We ran HSE06 on ZnCs₂GeCl₆ [Fm3̄m] and found that its ΔE_f is -1.46 eV per atom.